DFT results

crystal & theory & remark & result \\
\hline
SrS (100) [Fm-3m]/InAs (100) [F-43m] & r²SCAN+rVV10 with HSE06 band edges & - & valence band discontinuity ΔE$_v$ (positive if higher in SrS) -1.84 eV; conduction band discontinuity ΔE$_c$ (positive if higher in SrS) 1.29 eV \\
ScPO$_4$ (110) [I4$_1$/amd] deposited on KN$_3$ (101) [I4/mcm] & r²SCAN+rVV10 & - & ideal work of separation (W$_{sep}$) 0.835 J/m2; minimum distance across the interface d$_{min}$ 2.27 Å; interface dipole (ID) 1.32 eV \\
WTe$_2$/MoS$_2$ bilayer & HSE06 with r²SCAN's spin-orbit shift & - & theoretical bandgap of MoS$_2$ 2.07 eV; theoretical bandgap of WTe$_2$ 1.14 eV \\
ZnPdF$_6$ (01-12) [R-3] deposited on CuInSe$_2$ (101) [I-42d] & r²SCAN+rVV10 & - & ideal work of separation (W$_{sep}$) 0.605 J/m2; minimum distance across the interface d$_{min}$ 1.95 Å; interface dipole (ID) 2.56 eV \\
PbTiO$_3$ (100) [Pm-3m] deposited on Si (100) [Fd-3m], fit 3 & r²SCAN+rVV10 & - & ideal work of separation (W$_{sep}$) 3.54 J/m2; minimum distance across the interface d$_{min}$ 1.67 Å \\
Rh (001) on a Ti-terminated orthorhombic perovskite-structured CaTiO$_3$ (010) substrate & r²SCAN+rVV10 & this method failed a lab check: a work of adhesion's change between two substrates & separation work 1.81 J/m2; W$_{adh}$ (upper limit 2 × metal surface energy) 1.81 J/m2; contact angle 114 deg \\
I-42d CuAlS2(101) on C2/m HgCdO2(100) & r²SCAN+rVV10 & - & ideal work of separation (W$_{sep}$) 1.02 J/m2; minimum distance across the interface d$_{min}$ 1.77 Å; interface dipole (ID) 1.08 eV \\
YSi$_2$ (10-10) [P6/mmm] contact on BaAgSb (0001) [P6$_3$/mmc], fit 2 & r²SCAN+rVV10 with HSE06 band edges & this method failed a lab check: a barrier's change between two metals on one substrate & electron injection barrier 0.822 eV; hole injection barrier -0.467 eV \\
BaS (100) [Fm-3m] deposited on ZrO$_2$ (111) [Fm-3m] & r²SCAN+rVV10 & - & ideal work of separation (W$_{sep}$) 0.631 J/m2; minimum distance across the interface d$_{min}$ 2.66 Å; interface dipole (ID) -1.40 eV \\
HfSeS on MoSi2N4 & r²SCAN+rVV10 & - & areal binding energy 16.8 meV/Å^2; interlayer distance 3.32 Å; interfacial dipole shift 0.0942 eV \\
Fm-3m PtSn2(111) on F-43m GaAs(110), fit 3 & r²SCAN+rVV10 & this method failed a lab check: work of separation & ideal work of separation (W$_{sep}$) 0.787 J/m2 \\
Os/ZnSe (110) Schottky contact & r²SCAN with HSE06 band edges & this method failed a lab check: a barrier's change between two contacts on one III–V crystal; this method failed a lab check: a barrier's change between two nitrides or other such compounds on Si or Ge & electron injection barrier 0.799 eV; hole injection barrier 1.49 eV \\